First-principles data

1. clean (001)-oriented C54 TiSi$_{2}$ surface, N atom (bonded to 2 C and Si; one of 3 alike) of intact adsorbed SiH(NMe2)3, adsorbed at an areal density of 0.64/nm²: r²SCAN ΔSCF on r²SCAN+rVV10 geometries (remark: not checked against measurements; the thin slab distorts; the surface is metastable, as it has a lower form) initial-state part of the N 1s shift (relative to N bonded to 2 C and Si in gaseous SiH(NMe2)3, after adding the adsorbate-free surface's work function) 1.04 eV